monoclinic AsFe$_{2}$S$_{3}$ (Pm)
functional: r²SCAN
magnetic moment: 0.00 μB/atom

tetragonal CaGe$_{4}$Mn$_{4}$Y (P4/mmm)
functional: r²SCAN
magnetic moment: 0.00 μB/atom

orthorhombic PdRbSb (Cmcm)
functional: r2SCAN+rVV10
magnetic moment: 0.00 μB/atom

monoclinic ordered AsSe$_{0.5}$S$_{0.5}$ (Pc)
functional: rev-vdW-DF2
magnetic moment: 0.00 μB/atom

cubic Ag$_{6}$HgO$_{8}$ (Fm-3m)
functional: r²SCAN
magnetic moment: 0.00 μB/atom

monoclinic CH$_{4}$O$_{2}$Se (P2$_{1}$)
functional: r2SCAN+D4
magnetic moment: 0.00 μB/atom

Y12Ni2Zn5 (Immm)
functional: r²SCAN
magnetic moment: 0.00 μB/atom

triclinic Cl$_{6}$TcV (P-1)
functional: r2SCAN+U
magnetic moment: 0.00 μB/atom

orthorhombic Ni$_{2}$SiY (Pnma)
functional: r²SCAN
magnetic moment: 0.00 μB/atom

rhombohedral scandium chromite (ScCrO$_{3}$) (R3c)
functional: r2SCAN+rVV10
magnetic moment: 0.00 μB/atom

K2CaCuF6 (P4/mmm)
functional: r²SCAN
remark: the magnetic order is undecided
magnetic moment: 0.00 μB/atom

monoclinic CrLiPb$_{6}$S$_{2}$ (Cm)
functional: GGA-PBEsol
magnetic moment: 0.00 μB/atom

CeRh2B2 (Fddd)
functional: r²SCAN
remark: the magnetic order is undecided
magnetic moment: 0.00 μB/atom

tetragonal Ge$_{2}$NpPd$_{2}$ (I4/mmm)
functional: r²SCAN
magnetic moment: 0.00 μB/atom

orthorhombic RaS·8H$_{2}$O (Amm2)
functional: r2SCAN+rVV10
magnetic moment: 0.00 μB/atom

trigonal Fe$_{3}$Mn$_{4}$Rh$_{2}$ (P-3m1)
functional: r²SCAN
magnetic moment: 0.33 μB/atom